| crystal | system | functional | remark | mean effective coordination number of Al | mean bond length of Al [Å] | mean Bader charge of Al [e] | shortest distance from Al to H [Å] | mean change in the bond vectors far from the dopants [Å] |
|---|---|---|---|---|---|---|---|---|
| self-supporting (101)-cut sheet of tetragonal anatase (I41/amd) TiO2 made up of 6 layers of cations | 2×1 cell, bare, 1 Al_Ti + 1 H_i per 39 Å² cell, dopants in the outermost cation layer | r2SCAN+rVV10 | not checked against measurements | 4.9 | 1.858 | 2.51 | 2.42 | 0.01 |